[PBEsol] orthorhombic Al7CoCu4 in Cmm2: volume = 13.9 Å³ per atom
[r2SCAN] trigonal Cd5Hg3S7Se in P3m1: volume = 26.1 Å³ per atom
[PBEsol] hexagonal In3Ru2Ti3 in P-62m: volume = 17.2 Å³ per atom
[PBEsol] rhombohedral Al4IrNi2Rh in R-3m: volume = 12.6 Å³ per atom